Computed values

## YTi2Ni9 [P4/mmm]
r2SCAN results
calculated band-gap energy: 0.0 eV

## La2YSe4 [Cmcm]
r2SCAN+rVV10 results
calculated band-gap energy: 0.0 eV

## Rb2MgHgI6 [P1, #1]
r2SCAN+rVV10 results
calculated band-gap energy: 1.7 eV

## NbPd6In [P4/mmm, #123]
r2SCAN results
calculated band-gap energy: 0.0 eV